Compound  Method  Remark  Adsorption energy from the free atom (negative if bound) [eV]
single Ti adatom on Ti(0001) with 3% in-plane biaxial compression  DFT (PBEsol)  the same calculation in r2SCAN+rVV10 missed its lab check on metal adatoms; the program warned about an electronic state; the clean slab's structure differs between functionals  -5.290
a single Ir adatom on monolayer MoSe2  rev-vdW-DF2  the same calculation in r2SCAN+rVV10 missed its lab check on metal adatoms  -3.157
iridium adatom on gold (111)  r²SCAN+rVV10  this method missed its lab check on metal adatoms; functionals disagree on its spin  -3.656
single W adatom on the Cu_0.75Mg_0.25 top layer of Cu(111)  DFT (PBEsol)  the same calculation in r2SCAN+rVV10 missed its lab check on metal adatoms; functionals disagree on its spin; the added element's arrangement is assumed  -4.175
a single W adatom on Rh(111) with a quarter monolayer of N  DFT (PBEsol)  the same calculation in r2SCAN+rVV10 missed its lab check on metal adatoms; the added element's arrangement is assumed  -8.627
isolated Ag adatom on Mo(110) under 1.5% biaxial tensile strain  RPBE  the same calculation in r2SCAN+rVV10 missed its lab check on metal adatoms  -2.245
Co adatom on pseudomorphic 2 ML Pt/Ir(111)  RPBE  the same calculation in r2SCAN+rVV10 missed its lab check on metal adatoms; the added element's arrangement is assumed  -3.190
a single Mn adatom on bare Si(100), with buckled dimers (p(2×2))  DFT (PBEsol)  the same calculation in r2SCAN+rVV10 missed its lab check on metal adatoms; the adatom is metastable, as it's lower once it enters or rearranges the surface; functionals disagree on its spin  -3.614
single Rh atom adsorbed on the pristine β-Mo2N(001) surface  r²SCAN+rVV10  this method missed its lab check on metal adatoms; the slab's magnetism may be an artefact  -5.146
isolated Pt adatom on the clean p(2×2) buckled-dimer Ge(100) surface  r²SCAN+rVV10  this method missed its lab check on metal adatoms; a lower site may have been missed; the adatom is metastable, as it's lower once it enters or rearranges the surface  -5.140
individual Ta atom on the (110) surface of V  DFT (PBEsol)  the same calculation in r2SCAN+rVV10 missed its lab check on metal adatoms  -7.342
individual V atom on the (100) surface of Pd  RPBE  the same calculation in r2SCAN+rVV10 missed its lab check on metal adatoms; the adatom is metastable, as it's lower once it enters or rearranges the surface; the program warned about an electronic state; the slab's magnetism may be an artefact  -5.095